Calculated properties

## Li2HgSiS3Te [Cm]
HSE06 results
computed smallest valence-to-conduction band gap at the same k-point: 2.278 eV

## Li-Nb-Ir-Tl compound LiNbIrTl [#216]
r2SCAN results
direction-averaged lattice contribution to the thermal conductivity at 300 K: 6.059 W m⁻¹ K⁻¹
lattice thermal conductivity (κxx + κyy + κzz)/3 at 300 K with one isotope per element: 6.134 W m⁻¹ K⁻¹